According to r2SCAN+rVV10, Ca3La2Ni6 in R-3m (remark: the magnetic order is undecided) has a net magnetic moment μ of 0.00 μB per atom.
According to r2SCAN+rVV10, Ni24Ge7S6 in #1 (remark: the magnetic order is undecided) has a net magnetic moment μ of 0.05 μB per atom.
At the r2SCAN level, Ru3Zn2 in #164 shows a net magnetic moment μ of 0.00 μB per atom.
According to r2SCAN, K11Zr26N39 in P-1 (remark: the magnetic order is undecided) has a net magnetic moment μ of 0.02 μB per atom.
According to r2SCAN+rVV10, SiNH in #160 has a net magnetic moment μ of 0.00 μB per atom.
According to rev-vdW-DF2, TlBi2Te4 in #166 has a net magnetic moment μ of 0.00 μB per atom.
According to HSE06, LaMgBePN4 in #1 has a net magnetic moment μ of 0.00 μB per atom.
At the r2SCAN level, Cs2AgTaTe4 in #70 shows a net magnetic moment μ of 0.00 μB per atom.
According to r2SCAN, Ag2GaAlO4 in #164 has a net magnetic moment μ of 0.00 μB per atom.
At the r2SCAN+rVV10 level, MnGeO4 in Pnma shows a net magnetic moment μ of 0.00 μB per atom.
At the r2SCAN+rVV10 level, BaAc2GeSe2 in #194 shows a net magnetic moment μ of 0.00 μB per atom.
According to r2SCAN, BaCuAl4Si2 in #166 has a net magnetic moment μ of 0.00 μB per atom.